Calculated properties

AlN(10-10) surface with every top-layer Al capped by one NH2 and every top-layer N capped by one H, reaction N-H* + N-Ta(NH2)4* → (N)2Ta(NH2)3* + NH3 (condensation; following N-H* + TaCl5 → N-TaCl4* + HCl and then N-TaCl4* + NH3 → N-TaCl3(NH2)* + HCl and then N-TaCl3(NH2)* + NH3 → N-TaCl2(NH2)2* + HCl and then N-TaCl2(NH2)2* + NH3 → N-TaCl(NH2)3* + HCl and then N-TaCl(NH2)3* + NH3 → N-Ta(NH2)4* + HCl; the grafted Ta is bonded to one N of the surface), A = 0.93 nm² per surface cell by transition-state theory on RPBE//r2SCAN+rVV10 (remark: not checked against measurements; a surface group had already gained or lost an atom, unlike in the equation; the products lie above the transition state; the starting fragment isn't quite the equation's) -> log10 of the rate constant in s⁻¹ from an intermediate at 100 °C 6.9, log10 of the rate constant in s⁻¹ from an intermediate at 200 °C 8.2, log10 of the rate constant in s⁻¹ from an intermediate at 300 °C 9.0, log10 of the rate constant in s⁻¹ from an intermediate at 400 °C 9.5
dimerized Si0.5Ge0.5(100) (2×1) with one Cl adsorbed on every dimer atom, one impact of a neutral 25 eV Kr atom, normal incidence, impact parameter 0.53 Å to Cl (2.0 Å above the top) and 1.22 Å to Ge (at the top), slab at 0 K, depths below the host's highest atom, negative above it by r2SCAN molecular dynamics (remark: one trajectory, not a mean) -> E_k(projectile) at t = 1.3 fs 25.02 eV, E_k(projectile) at t = 9.8 fs 24.96 eV, E_k(projectile) at t = 18.5 fs 24.11 eV, E_k(projectile) at t = 27.5 fs 19.12 eV, E_k(projectile) at t = 33.7 fs 12.16 eV, E_k(projectile) at t = 41.1 fs 6.19 eV
the second transition state in the aqueous cleavage of the Ti-N bond of Ti(OH)3-NHTi(OH)3 (a cluster model of the oxidised surface of a nitride of Ti) by HF2⁻, 3 further explicit waters, etchant at 1 mol/L, a path on which the metal first binds the new group; at this point: Ti-F forms by B3LYP-D4/C-PCM -> imaginary frequency (absolute value) 85 cm⁻¹, angle of the bond being formed to the leaving-group bond 73 °
amorphous In-Zn oxide (In:Zn = 1:5), O atom (bonded to 1 In and 2 Zn; 3.77 Å from the defect) at interstitial H (charge +1; as a hydroxyl; nearest metals Zn at 2.4 Å, Zn at 2.5 Å, Zn at 2.5 Å, Zn at 2.6 Å and In at 2.7 Å) by LAK on r2SCAN geometries (remark: such values missed their lab check; a learned potential made the glass; the sign means little, as η is near 1) -> ¹⁷O quadrupolar coupling constant C_Q -3.25 MHz
β-Si3N4(0001) slab with 6.0 F and 6.0 NH per nm² on its surface, N atom (in C2H6N; bonded to 2 C, and to Si of the surface) of reacted Zr(NMe2)4 (split into C6H18FN3Zr (with F from the slab, with no bond to the surface) and C2H6N (on Si)), adsorption density 0.67 nm⁻² by r2SCAN+rVV10 (remark: other products may be lower) -> length of the N–C bond 1.45 Å, d(N–Si_surf) 1.71 Å, height z (z = 0 at the top heavy atom of the adsorbate-free surface) 0.3 Å
sublimation Hf2(C7H17N2O)2(OEt)6(s) → Hf2(C7H17N2O)2(OEt)6(g) (C7H17N2O has SMILES CN(C)CC([O-])CN(C)C), molecular crystal, SG P-1, 2 f.u./primitive cell, hypothetical packing from the Ti analog, disordered structure modeled as ordered by PBE0-D4//rev-vdW-DF2 (remark: the same calculation in rev-vdW-DF2 missed its lab check on differences between like compounds) -> static sublimation energy without vibrational contributions 155.5 kJ/mol, enthalpy of sublimation at 298 K, estimated as the static sublimation energy minus 2RT 150.5 kJ/mol, static sublimation energy (D4 dispersion term only) 180.8 kJ/mol
a single Sb adatom at a close-packed step of Nb(110) by transition-state theory on PBEsol (remark: the same calculation in r2SCAN+rVV10 missed its lab check on barriers; the prefactor is assumed, and may be tenfold off) -> exchange rate per path for step descent at 25 °C 2.5 s⁻¹, exchange rate per path for step descent at 100 °C 590 s⁻¹, exchange rate per path for step descent at 250 °C 310000 s⁻¹, exchange rate per path for step descent at 400 °C 9.8e+06 s⁻¹
AsGa, B-O pair (B_Ga–O_As), charge -1, Cs symmetry, local vibrational mode: the 2nd highest of 4 by RPBE at r2SCAN's lattice -> harmonic frequency calculated in the 64-atom host supercell with one k-point 550 cm⁻¹
Ti2AlN (P63/mmc), Sb on N's site by optB86b-vdW on r2SCAN geometries (remark: not checked against measurements) -> Sb impurity formation energy, referenced to bulk Sb and N2 9.54 eV
reaction Ru(acac)2(CO)* → Ru(acac)(CO)* + acac* on Al/Ru-terminated RuAl(110), acac: acetylacetonate by harmonic transition-state theory on RPBE//rev-vdW-DF2 -> decadic logarithm of the forward rate coefficient in s⁻¹ at 200 °C 11.0, decadic logarithm of the forward rate coefficient in s⁻¹ at 300 °C 11.4, decadic logarithm of the forward rate coefficient in s⁻¹ at 400 °C 11.6, common logarithm of the rate constant of the back reaction in s⁻¹ per site, at 300 °C and unit coverages 7.7
a-Zr2Al2O7, one H2 molecule, at the bottleneck in one periodic cell, closest contact 1.82 Å between H of the gas and O of the glass, opening centred 1.78 Å from the nearest atom of the undisturbed structure by r2SCAN on r2SCAN+rVV10 geometries (remark: not checked against measurements; a learned potential made the glass; for the intact gas, which may also react with the glass; the gas only turns or shifts at the saddle) -> percolation barrier for permeation through the glass, measured from the free gas 2.38 eV, diffusion barrier (highest point on the lowest-barrier path through the glass, relative to the lowest-energy site) 2.22 eV
α-cristobalite SiO2(101) with a single-silanol density of 4.9 nm⁻², band of the Si-O stretch of O bonded to Si and Zr (one mode per cell) at the reacting site before the step Zr-O-H* + HfCl4 → Zr-O-HfCl3* + HCl (earlier: ZrCl4 binds at O-H and loses Cl as HCl, then H2O replaces the grafted group's Cl with OH, releasing HCl (three times)), in-plane cell area of 1.6 nm² by r2SCAN+rVV10 -> average bond length for the stretching mode 1.609 Å, axial component of the bond's Cartesian interatomic force constant 26.2 eV/Å², relative weight of the specified vibration in the band 43 %
ZnInGaO4 (R3m), Ba on In's site by r2SCAN with HSE06 band edges (remark: this method missed its lab check) -> most positive stable charge state 1 e
a-InGaZnO (In:Ga:Zn = 4:2:3), O atom (bonded to 2 In and 1 Ga; 2.45 Å from the defect) at an O vacancy holding one H (charge -1; as H on metal; the missing O was bonded to 2 In and 1 Ga; nearest metals In at 1.8 Å, In at 1.8 Å, Ga at 2.1 Å, In at 3.1 Å and Ga at 3.2 Å) by r2SCAN (remark: not checked against measurements; a learned potential made the glass; it may ionize in a larger cell; metals trap two of the electrons, and in HSE06 such forms are almost never as stable as charge +1; without the cell's charged background, about 0.2 eV higher per unit of positive charge; with the core hole its sign may differ) -> initial-state contribution to the O 1s binding energy shift from the average over O atoms in the defect-free film 0.09 eV, initial-state O 1s core-level binding energy shift relative to the same atom in the defect-free structure -0.17 eV
nitrogen vacancy with added oxygen near the interface between Si2N2O and (001) silicon, z = 0.2 Å into Si, with z = 0 at interface 1 by HSE06 (remark: one site in one model; this method missed its lab check) -> ε(+1/0) − E_VBM, Si 0.72 eV
alpha-Al2O3 (#167), Y-O pair (Y_Al–O_i), charge -1, spin 1/2, about C1 symmetry, nucleus: O with 3 Al at 1.84 to 2.00 Å and 1 O at 1.86 Å, with the most spin by HSE06 (remark: this charge is never the stable one) -> smallest-magnitude principal value of the ¹⁷O hyperfine tensor 26.8 MHz, principal component of A(¹⁷O) with the second-largest magnitude 27.4 MHz, largest-magnitude principal value of the ¹⁷O hyperfine tensor -244 MHz, core correction A_1c to the ¹⁷O Fermi-contact hyperfine coupling 76.9 MHz
InAlP2 (P-4m2) with C replacing 3.12% of the P atoms, i.e. 6.8×10²⁰ C atoms per cm³, ordered alloy phase, periodic dopants in the neutral charge state, lattice vectors of the r2SCAN-relaxed undoped host by r2SCAN (remark: not checked against measurements) -> change in the Fermi level's distance below the VBM on including SOC (rigid bands of the undoped host holding as many holes) 0.025 eV
water-induced Si–O bond scission in aqueous Si(OSiH3)F2-OSiH3 (a molecular model of SiO2), no extra explicit H2O, [etchant] = 1 M, alternative associative pathway, not the lowest found by DLPNO-CCSD(T)/CBS//B3LYP-D4 plus ωB97M-V/SMD solvation (remark: this method missed its lab check) -> largest free energy barrier at 25 °C measured from the reactants or any preceding minimum 139.2 kJ/mol
hydroxylated anatase TiO2(001) surface (4.7 terminal OH/nm²), surface Ti atom (bonded to 5 O, and to N of the adsorbate; 1.5 Å below the adsorbate-free surface's top heavy atom) beside intact adsorbed pyridine, adsorption density 0.78 nm⁻² by HSE06 ΔSCF on r2SCAN+rVV10 geometries (remark: the real surface's full reconstruction is left out; less sure for a transition metal in a compound) -> titanium 2p3/2 core-electron binding energy shift (ΔCEBE) from the same level in the substrate -0.14 eV
zincblende CSi, C-O pair (C_Si–O_C), 3C polytype, charge +2, C3v symmetry, atom: the defect's O, with 3 Si as neighbours by r2SCAN -> highest single-atom vibrational wavenumber with all other atoms frozen 502 cm⁻¹, Einstein-oscillator wavenumber ν̃_E for one atom vibrating along its second-stiffest axis in an otherwise rigid lattice 498 cm⁻¹, ν̃_E (softest axis, all other atoms fixed) 425 cm⁻¹
otherwise hydrogen-covered diamond (111) surface, reaction Br* + H* → HBr(g) (recombinative desorption) at two neighbouring top atoms (C-Br and C-H), in-plane supercell area of 0.88 nm² by RPBE//r2SCAN+rVV10 (remark: not checked against measurements; a structure isn't fully relaxed) -> reaction energy to the separated products 2.91 eV
ordered Hf0.5Zr0.5O2 (#7), F-La pair (F_O–La_Zr), polar orthorhombic phase, Hf and Zr in alternate (001) planes, charge -1, spin 1/2, on the O site with 1 Hf and 2 Zr at a mean 2.11 Å, about C1 symmetry, nucleus: Hf with 7 O at 2.04 to 2.25 Å, 3.48 Å from the atom with the most spin by DD-PBE0 on HSE06 geometries (remark: hardly checked against measurements for such a metal; this charge is never the stable one; the isotropic part lacks core polarization) -> ¹⁷⁷Hf isotropic hyperfine parameter a_iso 10.9 MHz, axial part (A∥ − A_iso)/2 of the ¹⁷⁷Hf hyperfine tensor -0.36 MHz
rhombohedral AlLaO3 (#167), Ar diffusing interstitially, path: the lowest for long-range travel, charge 0 by PBEsol (remark: rough, as the host's stress is far from linear; a rival form or path lies close; not checked against measurements) -> activation volume for migration (positive when the barrier increases with pressure) 3.1 Å³, strain derivative of the migration barrier for biaxial strain in the (001) plane (tensile positive) -122 meV/%, lower limit over orientations of the slope of hopping barrier versus tensile strain, uniaxial loading along [100] -197 meV/%, max. dE_m/dε over orientations (uniaxial stress ∥ [100], tensile ε > 0) 125 meV/%
amorphous In-Ga-Zn oxide (In:Ga:Zn = 1:4:1), O atom (bonded to 3 Ga; to 3 Ga and 1 Zn without the defect; 2.86 Å from the defect) at interstitial H (charge -1; as a hydroxyl; nearest metals Ga at 2.4 Å, Zn at 2.5 Å, Ga at 2.8 Å, In at 2.8 Å and Zn at 3.0 Å) by HSE06 on r2SCAN geometries (remark: such values missed their lab check; a learned potential made the glass; metals trap two of the electrons, and in HSE06 such forms are almost never as stable as charge +1) -> ¹⁷O quadrupolar coupling constant C_Q 5.43 MHz